We ran PBEsol+DMFT on VRh2Ga in P4/mmm and found that its calculated band gap is 0.0 eV.
We ran r2SCAN-L on Ta6PdSb in Pm-3 and found that its density of states within about 0.2 eV of the Fermi level is 1.425 states/eV per atom.
When lithium rubidium sulfate (RbLiSO4) in F-43m is calculated with B1WC, the calculated band gap is 6.7 eV.
We ran PBEsol on Mg2Cd3HgTe6 in P3m1 and found that its volume is 34 Å³/atom.
When K2InCl5 in C2 is calculated with PET-MAD-S 1.6 (machine-learned potential), the volume is 35 Å³/atom.
When BaMg7O8 in P-6m2 is calculated with AK13, the mean electronic relative permittivity is 3.262 and the long-wavelength refractive index (mean over directions) is 1.806.
When AgCdScSe3 in Cm is calculated with PBEsol, the elastic Debye temperature is 144.9 K.
When LuScN2 in Cmmm is calculated with PET-OMAD-S (machine-learned potential), the lowest optical phonon at the zone centre (negative if imaginary) is 132.0 cm⁻¹.
We ran HSE06 on cesium dibromoiodide (CsIBr2) in P63/mmc and found that its formation energy is -1.1 eV/atom.
We ran HSE12 on Zn2In in Cmcm and found that its volume is 19 Å³/atom.
When La3NOSe2 in C2/m is calculated with r2SCAN+D3(BJ)-ATM, the hole mass (harmonic mean over directions) is 1.417 m_e.
When Cu2GeS2Se in Imm2 is calculated with PBEsol (remark: without LO-TO splitting), the highest zone-center phonon frequency is 377 cm-1.
When cristobalite-type aluminum phosphate in I-4 (under biaxial strain of -2% in the (001) plane) is calculated with MS-PBEl, the energy relative to the unstrained cell is 2.182 meV/atom and the mean in-plane stress, positive in tension is -0.730 GPa.
When tantalum phosphide (TaP) in I41md (under biaxial strain of +1.6% in the (001) plane) is calculated with r2SCAN, the energy relative to the unstrained cell is 10.15 meV/atom and the mean in-plane stress, positive in tension is 6.407 GPa.
When Ba2InO3Cl in P4/nmm is calculated with MACE-MPA-0 (machine-learned potential), the volume is 20 Å³/atom.
We ran r2SCAN on Rb2ThAu2Te4 in C2/m and found that its hole mass (harmonic mean over directions) is 0.389 m_e, its shear modulus (Hill average) is 7.40 GPa, its Young's modulus (Hill average) is 19.65 GPa, its Poisson's ratio (Hill average) is 0.327 and its longitudinal speed of sound in a polycrystal is 2.091 km/s.
When Hf2Ni2AlSb in I-42d is calculated with SevenNet-l3i5 (machine-learned potential), the shear modulus (Hill average) is 45.18 GPa, the Young's modulus (Hill average) is 122.2 GPa, the elastic constant C11 is 214.3 GPa, the elastic constant C12 is 96.80 GPa, the elastic constant C13 is 97.24 GPa and the elastic constant C33 is 225.8 GPa.
We ran r2SCAN on 2H-YCuO2 (pressure: 10 GPa) and found that its volume is 14 Å³/atom.
We ran vdW-DF3-opt1 on Zr2ZnC in R-3m and found that its volume is 16 Å³/atom.
We ran M05 on GeSi2 in I-4m2 and found that its calculated band gap is 2.0 eV.
We ran vdW-DF-cx on MgCd3B8 in P6/mmm and found that its density of states within about 0.4 eV of the Fermi level is 0.223 states/eV per atom.
We ran r2SCAN on KCdTlCl6 in P312 and found that its lowest optical phonon at the zone centre (negative if imaginary) is 47.68 cm⁻¹.
We ran PET-OMAD-S (machine-learned potential) on 3R-silver indium oxide (+1.6% equibiaxial strain in (11-20), other strain components zero) and found that its energy relative to the unstrained cell is 7.199 meV/atom and its mean in-plane stress, positive in tension is 4.711 GPa.
We ran r2SCAN on CsNaSn2O3 in C2 and found that its mean distance from the Na site to its 6 nearest neighbours is 2.655 Å.